Compound & Space group & Functional & Remark & Spin polarisation of a current along its best direction [%] & Largest altermagnetic splitting [eV] & Mean altermagnetic splitting [eV] \\
\hline
trigonal NaCe(SO₄)₂·H₂O & P3₂ & r²SCAN+U & not an altermagnet & 0.00 & 0.00 & 0.000 \\
Ca2FeCoB2 & P-4m2 & r2SCAN & not an altermagnet & 0.00 & 0.00 & 0.000 \\
monoclinic Fe₅Ni₇ & C2/m & r2SCAN & not an altermagnet & 0.00 & 0.00 & 0.000 \\
D019 Co₃Pt & P6₃/mmc & r2SCAN & not an altermagnet & 0.00 & 0.00 & 0.000 \\
orthorhombic YFe₂Al & Pmma & r2SCAN & not an altermagnet & 0.00 & 0.00 & 0.000 \\
rhombohedral Bi₂CuFeO₆ & R3 & r²SCAN+U & not an altermagnet & 0.00 & 0.00 & 0.000 \\
HfFeAl & Amm2 & r2SCAN & not an altermagnet & 0.00 & 0.00 & 0.000 \\
cubic Fe₂AlGe & Fm3̄m & r2SCAN & not an altermagnet & 0.00 & 0.00 & 0.000 \\
Fe5Si3 & P63/mcm & r2SCAN & not an altermagnet & 0.00 & 0.00 & 0.000 \\
monoclinic Li₅Cu₂Fe₅O₁₂ & C2 & r²SCAN+U & not an altermagnet & 0.00 & 0.00 & 0.000 \\
CaCoRu2B2 & Cmmm & r2SCAN & not an altermagnet & 0.00 & 0.00 & 0.000 \\
orthorhombic dicobalt silicide & - & r2SCAN & not an altermagnet & 0.00 & 0.00 & 0.000 \\
hexagonal TiCo₆Ge₆ & P6/mmm & r2SCAN & not an altermagnet & 0.00 & 0.00 & 0.000 \\
cubic Co₂TaGa & Fm3̄m & r2SCAN & not an altermagnet & 0.00 & 0.00 & 0.000 \\
tetragonal SrCoN & P4₂/mmc & r2SCAN & not an altermagnet & 0.00 & 0.00 & 0.000 \\
L10 NiPt & P4/mmm & r2SCAN & not an altermagnet & 0.00 & 0.00 & 0.000 \\